Calculated properties

Q: What does PET-OMat-S (machine-learned potential) give for the (001) face of Co-Cu compound Co2Cu5 (space group No. 12) (slab thickness = 7.6 Å)?
A: The E_surf is 2.60 J m⁻².

Task: estimate the SOGGA result for TiVO4 (space group Pmc21).
Answer: calculated energy gap between occupied and unoccupied states 0.000 eV

Q: What does HSE12s give for the (010) face of magnesium nickel silicide MgNiSi (space group No. 62) (slab thickness = 5.9 Å)?
A: The calculated energy band gap is 0.00 eV.

Q: What does hybrid DFT (HSE06) give for a neutral Cl vacancy in Sn2F3Cl (space group P213) (24-atom cell)?
A: The average outward breathing displacement of the defect's nearest neighbours is -0.015 angstrom and the maximum host-atom displacement Δr_max is 0.087 angstrom.

Q: What does hybrid DFT (HSE06) give for a (111) film of Ir6Al2B (about 9 Å thick (on the ordered crystal's own axes), with Cd for the outermost Al)?
A: The density of states within about 0.2 eV of the Fermi energy is 0.602 states/eV per atom.

Q: What does SOGGA give for ordered Hg2NI0.5Cl0.5 (space group No. 194)?
A: The V/N is 26.9 Å^3/atom.

Q: What does DFT (r2SCAN) give for the (110) face of Mn-Co-Zn compound Mn2CoZn (space group No. 216) (slab thickness = 8.0 Å)?
A: The calculated energy band gap is 0.00 eV.

Task: estimate the GAM result for the (010) face of Ca-Pd-Au compound Ca7Pd2Au2 (space group No. 44) (slab thickness = 15.2 Å) (remark: doubtful: it includes the strain energy of another functional's geometry).
Answer: E_surf 0.83 J m⁻²

Q: What does DFT (r2SCAN) give for the (001) face of ordered Ge0.5Si0.5O2 (space group No. 113) (slab thickness = 16.8 Å)?
A: The electron affinity (EA) is 5.01 eV.

Q: What does EAM (force field) give for the Ti-Ag-Au compound Ti2AgAu3 (space group No. 74)?
A: The V/N is 17.7 Å^3/atom.

Task: estimate the DFT (r2SCAN) result for the (100) face of Hf-Ru-Pd-Ga compound HfRuPdGa (space group No. 119) (slab thickness = 4.2 Å).
Answer: calculated energy band gap 0.00 eV

Task: estimate the rVV10 result for a freestanding sheet of ordered In0.625Ga0.375Te0.5Se0.5 (space group No. 8) (thickness 1 layer) (remark: doubtful).
Answer: valence band maximum below the vacuum level 5.35 eV